Calculated properties

compound  space group  system  functional  density of electronic states g(E) within roughly 0.2 eV on either side of the Fermi level [states/eV per atom]
Au4AgSn intermetallic  -  slab cut parallel to the (010) plane, around 13 Å in thickness, indices relative to the ordered structure's axes, outermost Au exchanged for Pd  hybrid DFT (HSE06)  0.274
MgNiSi (magnesium nickel silicide)  P4/nmm, no. 129  (100) surface, film 9.6 angstroms in thickness  DFT (r2SCAN)  0.554